YZr4N4 [I4/m], point defect C_N, 1 in 16; r2SCAN+D3(BJ) (remark: doubtful: it includes the strain energy of another functional's geometry); energy of substitution 1.69 eV
β-PbO2 [P42/mnm], Ta substituting for Pb, 1 in 8; PBEsol; energy of substitution -7.12 eV
La5Y3S8 [R-3m], point defect Ba_La (site 1 of 3), 1 in 10; PBEsol; energy of substitution 0.84 eV
Y2Co2Zn [Immm], point defect Pt_Co, 1 in 12; r2SCAN+rVV10; energy of substitution -3.20 eV
TiIrCoAl [F-43m], point defect Pt_Ir, 1 in 8; PBEsol; energy of substitution 0.19 eV
LaIr2B2N [I4/mmm], point defect P_N, 1 in 5; r2SCAN (remark: doubtful); energy of substitution 1.94 eV
La2Cr2C3 [C2/m], point defect Cu_Cr, 1 in 8; r2SCAN; energy of substitution 1.00 eV
In3Ga2AlN6 [R3], point defect Si_Ga (site 1 of 2), 1 in 4; PBEsol; energy of substitution -0.34 eV
TaWS4 [R3m], point defect As_S (site 4 of 4), 1 in 16; HSE06+D3(BJ) (remark: doubtful: it includes the strain energy of another functional's geometry); energy of substitution 2.61 eV
MnCoO4 [Imma], point defect Cr_Mn, 1 in 4; r2SCAN (remark: doubtful); energy of substitution 0.10 eV
Mg13Ag2 [P-1], point defect In_Ag, 1 in 6; PET-OMat-S (machine-learned potential) (remark: doubtful: it relaxed to a cell whose proportions differ from the given one's by over 8%); energy of substitution 0.18 eV
B2 ScPd, point defect Au_Pd, 1 in 16; rMS-RPBEl (remark: doubtful: it includes the strain energy of another functional's geometry); energy of substitution 0.06 eV